Calculations on outward H diffusion at Pd(111) (most weakly bound H of a 10.1 atoms/nm² adlayer (6 per cell), others left on the surface, from its most stable site ≤2.15 Å deep to the most stable surface site, no tunneling) with BEEF-vdW + harmonic transition-state theory on rescaled rev-vdW-DF2 geometries and vibrations (remark: not checked against measurements) yield a decimal logarithm of the rate constant k in reciprocal seconds at 200 °C of 11.7, a decimal logarithm of the rate constant k in reciprocal seconds at 300 °C of 11.9 and a decimal logarithm of the rate constant k in reciprocal seconds at 400 °C of 12.0.
Calculations on W on Hf's site next to a vacancy of O in HfZrO4 (space group Pc) (polar orthorhombic phase, Hf and Zr in alternate (001) planes, charge 0, spin 1, on the O site with 2 Hf and 2 Zr at a mean 2.19 Å, about C1 symmetry, nucleus: Zr with 6 O at 2.07 to 2.21 Å, 3.33 Å from the atom with the most spin) with PBEsol on HSE06 geometries (remark: not checked against measurements) yield an e²qQ/h (⁹¹Zr) of -44.3 MHz.
Calculations on a defect pair of a magnesium substitutional on aluminum and a hafnium substitutional on aluminum in θ-Al$_2$O$_3$ (minimum-energy configuration at every charge state) with HSEsol (remark: its two charges lie on unlike sites or axes; not checked against measurements) yield a (-/0) level relative to the valence band maximum of 6.18 eV, a pressure coefficient of the (0/-1) charge transition level with respect to the valence band edge of 8 meV/GPa and a linear pressure coefficient of E$_{CBM}$ − ε(0/-1) of 37 meV/GPa.
Calculations on a single I_Si substitution 0.6 Å below the Si-terminated (10-11) surface of hexagonal MoSi$_2$ (I displaced from the lattice site after relaxation) with r2SCAN+rVV10 on rescaled rev-vdW-DF2 geometries (remark: the same calculation in rev-vdW-DF2 missed its lab check on pure metals) yield an energy to replace one silicon atom with iodine, referred to gaseous HI less half a molecule of H$_2$ and to solid silicon of -0.68 eV and an energy of segregation from the corresponding site 4.5 Å deep to this site (negative if favorable) of -5.43 eV.
With RPBE//r2SCAN+rVV10, we obtain for the reaction SiH3CH3(g) → SiH2CH3* + H* (dissociative adsorption) at two top atoms that face each other across a trough (bare Si and bare Si) on otherwise hydrogen-terminated Si(110) surface (A = 1.25 nm² per surface cell) (remark: r2SCAN+rVV10 missed its lab check on barriers) a barrier height referenced to the adsorbed state of 0.05 eV, a transition state energy with respect to the isolated reactants of 0.27 eV, an activation energy of the reverse reaction of 2.06 eV and an overall energy barrier (largest rise from any state to a later one) of 0.27 eV.
Calculations on gaseous VCl3(NEt2)⁻ (triplet, anion of: trichloro(diethylamido)vanadium) with ωB97X-D3(BJ) yield a distance from the vanadium centre to a ligand chlorine atom of 2.283 Å, a d(V–N) of 1.851 Å, a smallest Cl–V–Cl valence angle of 109 °, a largest angle subtended at V by two Cl atoms of 114 °, a smallest Cl–V–N bond angle of 104 ° and a maximum bond angle θ(Cl-V-N) of 112 °.
With DFT (r2SCAN), we obtain for a Zn atom (bonded to 4 O at 1.90 to 2.00 Å) in amorphous In-Ga-Zn oxide (In:Ga:Zn = 1:3:6) (defect-free, quenched sample 8) (remark: such values missed their lab check; a learned potential made the glass) a ⁶⁷Zn C_Q of -15.4 MHz and an electric field gradient asymmetry parameter of 0.66.
Calculations on the reaction O-Sb(NMe2)2* + H2O + H2O → O-Sb(NMe2)(OH)* + HNMe2 + H2O (co-reactant's ligand exchange; following O-H* + Sb(NMe2)3 → O-Sb(NMe2)2* + HNMe2; the grafted Sb is bonded to one O of the surface) on α-cristobalite SiO2(101) with 4.9 single silanols per nm² (1.63 nm² cell) with rev-vdW-DF2//r2SCAN+rVV10 (remark: not checked against measurements) yield a coadsorption energy E$_{co}$-ads of both molecules before they react, negative if bound of -1.10 eV, an energy change on going from the separated reactants to the separated products of -0.17 eV, an energy of the separated products relative to the separated reactants, at the best site found of -0.29 eV, a pre-desorption reaction energy, from separated reactants to adsorbed products of -1.08 eV and an energy cost of releasing both volatile products from the surface into the gas phase of 0.91 eV.
Calculations on a Si dangling bond (backed by two O and one Si) with added O near the interface of SiO2 on Si0.75Ge0.25(110) strained to Si (1.4 Å deep in a-SiO$_2$, measured from interface 1) with HISS (remark: one site in one model; the site was built around H, so may be tight; a lower structure may be missing; the passivant also bonds to other atoms; not checked against measurements) yield an energy change upon passivation, with atoms supplied by or released as O$_2$ molecules and the Fermi energy at the center of the Si$_{0.75}$Ge$_{0.25}$ bandgap (negative when exothermic) of -5.18 eV and a passivation reaction energy (negative if exothermic) from H2O, releasing H2 (Fermi level at mid-gap of Si0.75Ge0.25) of -2.42 eV.
Calculations on the band of the C-H stretch of CH3 bonded to N (the lower in wavenumber of 2 such; 3 modes per cell) at the reacting site after the step Ti(NMe2)4 → Ti(NMe2)3* + NMe2* on pristine Ir(111) slab (in-plane cell area of 1.0 nm²) with r2SCAN+rVV10 (remark: such values missed their lab check in r2SCAN+rVV10; the product may have lower forms) yield an intensity-weighted average harmonic wavenumber of 2889 cm^-1, an anharmonic frequency (Morse estimate) of 2748 cm^-1 and a harmonic wavenumber after deuteration (H → D) of 2085 cm^-1.
With hybrid DFT (HSE06), we obtain for a defect pair of a tin substitutional on gallium and an oxygen substitutional on nitrogen in GaN (minimum-energy configuration at every charge state) (remark: the pair may not be bound; not checked against measurements) a relaxation volume in charge state +2 with the Fermi level at the valence band maximum of 8.3 Å³, a charge-state +2 relaxation volume, Fermi level pinned to the conduction band edge of 20.5 Å³, a dE_f/dε_∥ ((001) biaxial strain, tension positive, charge state +2, E$_F$ = E$_{VBM}$) of -215 meV/%, a minimum ∂E$_{form}$/∂ε over orientations, uniaxial tension along [100] with lateral relaxation, charge state +2, Fermi level at E$_v$ of -77 meV/% and a maximum strain derivative of the defect formation energy over orientations, uniaxial tension along [100], charge state +2, Fermi level at the VBM of -71 meV/%.
With PBEsol on HSE06 geometries, we obtain for a defect pair of a tantalum substitutional on hafnium and a carbon substitutional on oxygen in monoclinic HfO$_2$ (space group P2$_1$/c) (charge +2, spin 1/2, on the O site with 3 Hf at a mean 2.08 Å, about C1 symmetry, nucleus: O with 3 Hf at 2.05 to 2.10 Å, 2.8 Å from the atom with the most spin) an isotropic hyperfine interaction with the oxygen-17 nucleus of -7.11 MHz, an anisotropic ¹⁷O hyperfine coupling constant b (A∥ = a + 2b) of -3.57 MHz, a ¹⁷O quadrupolar coupling constant C$_Q$ of -0.59 MHz and an atomic spin population (Voronoi partitioning) of 0.024 electrons.
With r2SCAN+rVV10, we obtain for the reaction Ni(PF3)2* + PF3(g) → Ni(PF3)3* at the added Ni atom (originally bonded to 3 Ni) on Ni(111) slab with an adatom (surface area of 1.30 nm² per cell) (remark: not checked against measurements; a state may be metastable) a reaction energy of the ligand's uptake of -1.62 eV.
Calculations on acid hydrolysis of the Si–O bond in the SiO$_2$ cluster model Si(OSiH$_3$)F$_2$-OSiH$_3$ by aqueous H$_3$O⁺ (with 2 extra explicit water molecules and 1 M etchant, via an associative route) with PBE0-D3(BJ)/SMD//B3LYP-D4 (remark: this method missed its lab check; probably too high, as the hydronium must stay beside the bond) yield a ΔG of the reactant complex vs. separated reactants (25 °C) of 34.4 kJ/mol, a G$_{rel}$ of the 1st TS (forming Si–O bond, 25 °C, zero at separated reactants) of 80.8 kJ/mol, a Gibbs energy change from the separated reactants to the first intermediate (adduct) at 25 °C of 76.9 kJ/mol, a Gibbs free energy change from the isolated reactants to the second transition state (hydrogen transfer) at 25 °C of 77.5 kJ/mol, a Gibbs energy ΔG of the 2nd intermediate (addition complex) relative to the infinitely separated reactants at 25 °C of 78.3 kJ/mol and a Gibbs energy ΔG at 25 °C of the third intermediate (an adduct) referenced to infinitely separated reactants of 82.9 kJ/mol.
With HSE06 on r2SCAN geometries, we obtain for an O atom (bonded to 4 In; 4.00 Å from the defect) at interstitial H (charge -1; as a hydroxyl; nearest metals In at 2.5 Å, In at 2.7 Å, In at 2.9 Å, In at 2.9 Å and In at 3.1 Å) in amorphous In2O3 (remark: such values missed their lab check; a learned potential made the glass; the structure isn't a minimum in HSE06; it may ionize in a larger cell; metals trap two of the electrons, and in HSE06 such forms are almost never as stable as charge +1) a C_Q (e²qQ/h) of ¹⁷O of 2.41 MHz.
Calculations on a technetium substitutional on gallium in β-Ga$_2$O$_3$ (charge +2, spin 1, on the Ga site with 6 O at a mean 2.00 Å, about C1 symmetry, nucleus: Ga with 4 O at 1.82 to 1.87 Å, 3.39 Å from the atom with the most spin) with hybrid DFT (HSE06) (remark: the isotropic part lacks core polarization) yield an isotropic hf interaction constant a of ⁶⁹Ga of 20.2 MHz and an axial hyperfine coupling constant b of ⁶⁹Ga (with A∥ = a + 2b) of 1.97 MHz.
Calculations on a C atom (bonded to 1 C at 1.51 Å and 3 Si at 1.96 to 1.99 Å; 1.6 Å from the defect's centre; 5.5 Å into the 4H-SiC from the interface) at a Si vacancy (charge +2; 6.8 Å into the 4H-SiC from the interface) in a stack of SiO$_2$ film on (11-20)-oriented 4H-SiC with HSE06 ΔSCF (remark: atoms' shifts narrowly missed their lab check; one small model of the interface; atoms move off their sites) yield a C 1s binding energy minus its average over interior sites of the 4H-SiC without the defect of 1.86 eV.
Calculations on an additional Ir atom in phosphosilicate glass (PSG) containing one P atom for every eight Si atoms (total cell charge +3, mean over cells of the lowest-energy site) with DFT (r2SCAN) (remark: this method missed its lab check; the glass is a bond-switching model) yield a nearest-neighbor distance of Ir of 1.82 Å.
With DFT (r2SCAN), we obtain for Ag on Si's site in 3C-SiC (space group F-43m) (net spin 3 μB at charge 0 and 2 μB at charge -1) (remark: the spin is unsure; such values missed their lab check) an emission FWHM at 0 K for hole capture in charge state -1 of 0.31 eV.
Calculations on Sb on Si's site near the interface of SiO2 on Si(001) (model 3) (4-coordinated site (all O) in amorphous SiO$_2$, 1.2 Å away from interface 2) with hybrid DFT (HSE06) (remark: one site in one model; includes a wider rearrangement of the stack; not converged with the cell's size; this method missed its lab check) yield an effective correlation energy U_eff at charge state 0 of 0.34 eV.
Calculations on H$_2$O(ads) on RuAl(110) with Al/Ru termination with optB88-vdW//rev-vdW-DF2 (remark: the same calculation in rev-vdW-DF2 missed its lab check on binding energies) yield a ΔG$_{ads}$ (harmonic approximation, 200 °C, 10 Pa) of 0.52 eV, a ΔG$_{ads}$ (harmonic approximation, 300 °C, 10 Pa) of 0.72 eV and a ΔG$_{ads}$ (harmonic approximation, 400 °C, 10 Pa) of 0.92 eV.
Calculations on the ligand transfer O* + Hhfac → O-H* + hfac*, which hands hfac to a top La atom (originally bonded to 6 O) on clean h-La$_2$O$_3$(0001) (surface area of 1.20 nm² per cell) with r2SCAN+rVV10 yield a length of the newly formed O-La bond in the product of 2.76 Å and a length of the newly formed H-O bond in the product of 0.97 Å.
With HSE06 on r2SCAN geometries, we obtain for a Zn atom (bonded to 3 O; 3.97 Å from the defect) at an O vacancy holding one H (charge +1; as H on metal; the missing O was bonded to 2 In and 2 Zn; nearest metals Zn at 1.9 Å, Zn at 1.9 Å, In at 2.1 Å, In at 2.5 Å and Zn at 3.7 Å) in a-InGaZnO (In:Ga:Zn = 3:1:1) (remark: such values missed their lab check; a learned potential made the glass) a ⁶⁷Zn C_Q of 52.4 MHz.
Calculations on O3 adsorbed on bare GaSb(110) (coverage 0.63 per nm², reacted: split into 3 × O (on Ga and Sb), 2 O-O bonds opened) with r2SCAN+rVV10 (remark: this method missed its lab check; other products may be lower) yield a reactive adsorption energy from the gas (negative if exothermic) of -7.92 eV.